Simulation summary

| compound | space group | system | method | remark | result |
|---|---|---|---|---|---|
| Nb9Te16Se2 | P1 | close pair | HSE12 | doubtful: it includes the strain energy of another functional's geometry | interaction energy of the pair (negative for attraction) -0.073 eV |
| WMoSe3Te | P-3m1 | Sb_{Te} defect, 1 in 8 | HSE06+D3(BJ) | doubtful: it includes the strain energy of another functional's geometry | substitution energy 1.33 eV |
| Y2Co3Ge | P63/mmc | - | PET-OMat-S (machine-learned potential) | - | elastic constant C44 35.83 GPa; Poisson's ratio (Hill average) 0.320; longitudinal speed of sound in a polycrystal 4.877 km/s; transverse speed of sound in a polycrystal 2.508 km/s; elastic Debye temperature 332.9 K |
| rorisite (CaFCl) | P4/nmm | neutral V_{F} defect, 48-atom cell | DFT-PBEsol | - | net spin moment of the cell 1 μB; largest spin moment on one atom 0.045 μB |
| Fe5Sn | P-3m1 | (10-10) face, 7.1 Å film | DFT (LDA) | - | density of states within about 0.2 eV of the Fermi level 0.949 states/eV per atom; spin polarisation near the Fermi level -41.30 %; largest spin moment on one atom 2.471 μB |
| AuCuIn2Sn4 | P3m1 | neutral In_{Cu} defect, 32-atom cell | DFT-PBEsol | - | mean outward shift of the defect site's first shell of neighbours 0.256 Å |
| BaInP | Pnma | (100) face, 11.4 Å film | PET-OMat-S (machine-learned potential) | - | surface energy 0.64 J/m² |
| Bi2WO6 | C2/m | - | SG4 | doubtful | electron effective mass 2.70 electron masses |
| HfZr2Rh2NiAl3 | Amm2 | (010) face, 6.1 Å film | DFT-r2SCAN | - | work function 3.64 eV |
| BaPt2As | Fddd | - | DFT-HSE06 | - | volume 27.8 Å³ per atom |
| U2Ir2In | P4/mbm | (100) face, 3.8 Å film | DFT-PBEsol | - | mean distance to the nearest neighbour 2.637 Å; distance between the film's outermost nuclei 2.215 Å; shortest distance between two atoms 2.627 Å |
| GaAl3P2As2 | Cmm2 | Ge_{Ga} defect, 1 in 4 | mTASK | - | calculated widest gap near the Fermi level 1.770 eV; calculated gap between filled and empty levels 0.000 eV |